{"compound": "non-crystalline HfO₂ carrying 6.7 OH per nm² of surface", "system": "surface O atom (bonded to Hf, and to Hf of the adsorbate; level with the adsorbate-free surface's top heavy atom) beside the adsorbed product of the step O-Hf(C5H5)(NMe2)2* + H2O → O-Hf(C5H5)(NMe2)(OH)* + HNMe2 (earlier: HfCp(NMe2)3 binds at O-H and loses NMe2 as HNMe2), areal coverage of 0.84 per square nanometer", "method": "r2SCAN ΔSCF on r2SCAN+rVV10 geometries", "remark": "its lab check passed, but had no case like this; one small patch, and a learned potential made the glass; the product may have lower forms", "O 1s core-level binding energy (CLBE, from the surface's pre-adsorption vacuum level, aligned to one measured peak) [eV]": 534.13, "O 1s binding energy shift relative to the substrate peak [eV]": -0.22, "initial-state component of the O 1s binding energy shift with respect to the substrate line [eV]": -0.36, "relaxation contribution to the O 1s chemical shift with respect to the substrate peak [eV]": 0.14}
{"compound": "hydroxylated (1̄11) surface of monoclinic ZrO₂ with 4.5 bridging OH groups per nm²", "system": "surface O atom (bonded to 3 Zr, and to Ti of the adsorbate; 0.7 Å below the adsorbate-free surface's top heavy atom) beside intact adsorbed TiCl4, areal coverage of 0.75 per square nanometer", "method": "HSE06 ΔSCF on r2SCAN+rVV10 geometries", "remark": "its lab check passed, but had no case like this; a bond of the surface opens", "O 1s core-level binding energy (CLBE, from the surface's pre-adsorption vacuum level, aligned to one measured peak) [eV]": 535.05, "O 1s binding energy shift relative to the substrate peak [eV]": 0.41}
{"compound": "α-cristobalite SiO2(101) with 4.9 single silanols per nm²", "system": "surface O atom (bonded to Si, and to V of the adsorbate; 0.1 Å above the adsorbate-free surface's top heavy atom) beside the adsorbed product of the step O-VOCl2* + H2O → O-VCl2(OH)2* (earlier: VOCl3 binds at O-H and loses Cl as HCl), coverage 0.61 per nm²", "method": "r2SCAN ΔSCF on r2SCAN+rVV10 geometries", "remark": "its lab check passed, but had no case like this; the product may have lower forms", "O 1s core-level binding energy (CLBE, from the surface's pre-adsorption vacuum level, aligned to one measured peak) [eV]": 537.28, "O 1s binding energy shift relative to the substrate peak [eV]": -0.69, "initial-state component of the O 1s binding energy shift with respect to the substrate line [eV]": 0.49, "relaxation contribution to the O 1s chemical shift with respect to the substrate peak [eV]": -1.18}
{"compound": "clean (101)-oriented anatase-type TiO₂ surface", "system": "surface O atom (bonded to 2 Ti, and to Ga of the adsorbate; level with the adsorbate-free surface's top heavy atom) beside intact adsorbed GaMe3, areal coverage of 0.86 per square nanometer", "method": "HSE06 ΔSCF on r2SCAN+rVV10 geometries", "remark": "its lab check passed, but had no case like this", "O 1s core-level binding energy (CLBE, from the surface's pre-adsorption vacuum level, aligned to one measured peak) [eV]": 535.75, "O 1s binding energy shift relative to the substrate peak [eV]": 0.11}
{"compound": "bare (010) β-Ga₂O₃", "system": "surface O atom (bonded to 2 Ga, and to Ga of the adsorbate; 0.4 Å above the adsorbate-free surface's top heavy atom) beside reacted GaEt3 (split into C4H10Ga (on O) and C2H5 (on Ga)), areal coverage of 0.73 per square nanometer", "method": "PBEsol ΔSCF on r2SCAN+rVV10 geometries", "remark": "its lab check passed, but had no case like this; the surface is metastable, as it has a lower form; other products may be lower", "O 1s core-level binding energy (CLBE, from the surface's pre-adsorption vacuum level, aligned to one measured peak) [eV]": 537.26, "O 1s binding energy shift relative to the substrate peak [eV]": 0.83}
{"compound": "hydroxylated (0001) surface of wurtzite ZnO with 5.6 bridging OH groups per nm²", "system": "surface O atom (bonded to H and Zn, and to Al of the adsorbate; 0.7 Å above the adsorbate-free surface's top heavy atom) beside reacted AlMe3 (split into C2H6Al (on O) and CH3 (on Zn)), areal coverage of 0.92 per square nanometer", "method": "HSE06 ΔSCF on r2SCAN+rVV10 geometries", "remark": "its lab check passed, but had no case like this; the slab has an unscreened polarization field; the slab's own field lowers the top's lines by roughly 0.2 eV against the substrate's; other products may be lower", "O 1s core-level binding energy (CLBE, from the surface's pre-adsorption vacuum level, aligned to one measured peak) [eV]": 535.13, "O 1s binding energy shift relative to the substrate peak [eV]": 2.02}
{"compound": "bare Cu(100) slab", "system": "O atom (bonded to 4 Cu of the surface) of adsorbed atomic O, areal coverage of 0.99 per square nanometer", "method": "RPBE ΔSCF on r2SCAN+rVV10 geometries", "O 1s core-level binding energy (CLBE, Fermi-level reference, aligned to one measured peak) [eV]": 529.37}
{"compound": "amorphous Al2O3 with 7.2 OH per nm²", "system": "surface O atom (bonded to Al, and to Si of the adsorbate; level with the adsorbate-free surface's top heavy atom) beside the adsorbed product of the step O-H* + Si2Cl6 → O-Si(SiCl3)Cl2* + HCl (SiCl3 = trichlorosilyl), coverage 0.90 per nm²", "method": "PBEsol ΔSCF on r2SCAN+rVV10 geometries", "remark": "its lab check passed, but had no case like this; one small patch, and a learned potential made the glass; the surface is metastable, as it has a lower form; the product may have lower forms", "O 1s core-level binding energy (CLBE, from the surface's pre-adsorption vacuum level, aligned to one measured peak) [eV]": 536.20, "O 1s binding energy shift relative to the substrate peak [eV]": 0.16}
{"compound": "hydroxylated rutile SnO₂(110) (OH_t 4.7 nm⁻², OH_br 4.7 nm⁻²)", "system": "surface O atom (bonded to 3 Sn, and to Zn of the adsorbate; 2.1 Å below the adsorbate-free surface's top heavy atom) beside the adsorbed product of the step O-H* + O-ZnEt* → (O)2Zn* + C2H6 (earlier: ZnEt2 binds at O-H and loses Et as C2H6), areal coverage of 0.78 per square nanometer", "method": "HSE06 ΔSCF on r2SCAN+rVV10 geometries", "remark": "its lab check passed, but had no case like this; the product may have lower forms", "O 1s core-level binding energy (CLBE, from the surface's pre-adsorption vacuum level, aligned to one measured peak) [eV]": 536.17, "O 1s binding energy shift relative to the substrate peak [eV]": 0.14}
{"compound": "non-crystalline Ta₂O₅ carrying 4.7 OH per nm² of surface", "system": "surface O atom (bonded to 2 H and Ta; donating an H bond to O; 2.0 Å below the adsorbate-free surface's top heavy atom) beside reacted SiCl4 (split into Cl3Si (on O) and Cl (with no bond to the surface)), areal coverage of 0.79 per square nanometer", "method": "HSE06 ΔSCF on r2SCAN+rVV10 geometries", "remark": "its lab check passed, but had no case like this; one small patch, and a learned potential made the glass; the surface is metastable, as it has a lower form; other products may be lower", "O 1s core-level binding energy (CLBE, from the surface's pre-adsorption vacuum level, aligned to one measured peak) [eV]": 538.94, "O 1s binding energy shift relative to the substrate peak [eV]": 3.62}
{"compound": "AlN(0001), with OH on three in four of the top Al atoms and H2O on the rest", "system": "surface O atom (bonded to H and Al, and to Zr of the adsorbate; donating an H bond to O; level with the adsorbate-free surface's top heavy atom; one of 3 alike) beside intact adsorbed ZrCl4, coverage 1.00 per nm²", "method": "PBEsol ΔSCF on r2SCAN+rVV10 geometries", "remark": "its lab check passed, but had no case like this; the slab has an unscreened polarization field; the surface is metastable, as it has a lower form; partly dissociated, with a bond stretched by over 18%; the slab's own field lowers the top's lines by roughly 0.55 eV against the substrate's; a bond of the surface opens", "O 1s core-level binding energy (CLBE, from the surface's pre-adsorption vacuum level, aligned to one measured peak) [eV]": 536.41}